First-principles data

compound  space group  case  theory  remark  result
gaseous Mo(NtBu)2Cl  -  name: bis(tert-butylimido)chloromolybdenum  G0W0@ωB97X-D3(BJ)//ωB97X-D3(BJ)  not checked against measurements  EB of occupied level 1 (numbered from the HOMO, degenerate levels grouped) 8.1 eV; EB of occupied level 2 (numbered from the HOMO, degenerate levels grouped) 8.9 eV; EB of occupied level 3 (numbered from the HOMO, degenerate levels grouped) 9.7 eV; EB of occupied level 4 (numbered from the HOMO, degenerate levels grouped) 10.0 eV; EB of occupied level 5 (numbered from the HOMO, degenerate levels grouped) 10.5 eV; EB of occupied level 6 (numbered from the HOMO, degenerate levels grouped) 11.3 eV
otherwise clean GaAs(110) surface  -  reaction Al(CH3)2* → AlCH3* + CH3* (decomposition of an adsorbed fragment; the group's CH3 moves to a surface Ga atom that is bonded to its site, and its Al atom bonds to a surface As atom that is two bonds from its site) at two bonded surface atoms (Ga-CH3 and As-Al(CH3)2), 1.35 nm² simulation cell  r2SCAN+rVV10  the surface rearranged as it relaxed  ZPE correction to the activation barrier, measured from the start of the path 0.01 eV
decomposition of surface-bound HCOOH to surface-bound CHOH and O on Mo(110) with 2.9 coadsorbed (CH₃)₃CN per nm²  -  periodic surface cell of 1.75 square nanometres  optB88-vdW//rev-vdW-DF2  the same calculation in rev-vdW-DF2 missed its lab check on clean surfaces' barriers  forward activation barrier from the adsorbed reactant 0.34 eV; reverse activation barrier from the separately adsorbed products 1.78 eV
zinc-blende GaP  F-43m  Si on Ga's site next to Te on P's site, in its lowest form at each charge  DFT-HSE06  not checked against measurements  formation energy relative to the unstrained crystal at -1.5% hydrostatic volume strain, defect charge 0 99 meV; formation energy relative to the unstrained crystal at +1.5% hydrostatic volume strain, defect charge 0 -99 meV; formation energy relative to the unstrained crystal at -2% biaxial strain in the (001) plane, most stable orientation, defect charge 0 141 meV; formation energy relative to the unstrained crystal at +2% biaxial strain in the (001) plane, most stable orientation, defect charge 0 -160 meV; ΔE_form (-1% strain, uniaxial stress ∥ [110], q = 0, most stable orientation) 21 meV; ΔE_form (+1% strain, uniaxial stress ∥ [110], q = 0, most stable orientation) -53 meV
the aqueous cleavage of the Si-P bond of Si(OH)3-PH2 (a cluster model of phosphorus-doped silicon) by OH⁻  -  3 further explicit waters, etchant at 1 mol/L, associative path  r2SCAN-D4/SMD//B3LYP-D4  this method missed its lab check; the change with temperature is unreliable  base-10 logarithm of the per-bond Eyring rate in s⁻¹ at 80 °C and an etchant concentration of 1 mol L⁻¹ 4.5
rhombohedral LaAlO3  R-3c  Co on Al's site, net spin 0 μB at charge 0 and 1 μB at charge -1, in a metastable form at charge -1  HISS  a lower electronic state was found; such values missed their lab check  vertical luminescence energy for conduction-band electron capture, initial defect charge 0 1.20 eV; vertical photoionisation energy for electron release from charge state -1 4.12 eV; vertical emission energy for radiative capture of a hole by the defect in charge state -1 2.04 eV; E_abs for hole photoemission to the valence band from q = 0 (vertical) 4.95 eV
gaseous RuOBr4  -  name: tetrabromooxoruthenium  G0W0@ωB97X-D3(BJ)//ωB97X-D3(BJ)  not checked against measurements  EB of occupied level 7 (numbered from the HOMO, degenerate levels grouped) 12.7 eV; EB of occupied level 8 (numbered from the HOMO, degenerate levels grouped) 13.4 eV; EB of occupied level 9 (numbered from the HOMO, degenerate levels grouped) 14.1 eV; EB of occupied level 10 (numbered from the HOMO, degenerate levels grouped) 16.2 eV; EB of occupied level 11 (numbered from the HOMO, degenerate levels grouped) 16.7 eV; EB of occupied level 12 (numbered from the HOMO, degenerate levels grouped) 24.1 eV
stibnite Sb2S3  Pnma  Er on Sb's site, on the 4c site with 5 S neighbours at a mean 2.70 Å, with the pure elements as reservoirs  r2SCAN+rVV10 with HSE06 band edges  a lower state may be missing; the guest's 4f shell is frozen; not checked against measurements  ΔHf (EF = E_VBM + Eg/2) -4.79 eV; most stable charge state with the Fermi level at midgap 0.00 e
amorphous mixed oxide of indium, gallium and zinc in the atomic proportions 3:2:1  -  In atom (bonded to 6 O at 2.06 to 2.41 Å) (the lower in coupling of 2 such), quenched, defect-free, sample ID 4  r2SCAN with semicore states  such values missed their lab check, which had only other elements; a learned potential made the glass  C_Q (e²qQ/h) of ¹¹⁵In -316 MHz
ScAl  Pm-3m  Ta migration by the vacancy mechanism, on Sc's site, paired with a vacancy of Sc  DFT-r2SCAN  -  tantalum Bader net charge in the minimum-energy state -0.61 e; Ta magnetic moment in the lowest-energy configuration 0 Bohr magnetons; ΔV_rel (ground state) -17.8 Å3; shortest Ta-Al distance in the lowest-energy state 2.82 angstrom; shortest Ta-Sc distance in the lowest-energy state 3.25 angstrom
adsorbate-free monoclinic ZrO₂(1̄11)  -  band of the rock of CH3 bonded to N (the highest in wavenumber of 3 such; one mode per cell) at the reacting site after the step SiMe3(NMe2) → SiMe3* + NMe2*, slab model with a cell area of 1.3 nm²  r2SCAN+rVV10  such values missed their lab check in r2SCAN+rVV10; the product may have lower forms  harmonic vibrational frequency 1204 cm-1
bare (111)-oriented platinum surface  -  ordered monolayer of the thiol C12H23F3S (R-SH → RS* + ½ H2, R = 12,12,12-trifluorododecyl)  rev-vdW-DF2  this kind of calculation missed its lab check  surface density that minimises the energy per adsorbed molecule (3.75, 4.28 and 5 compared) 3.75 molecules/nm²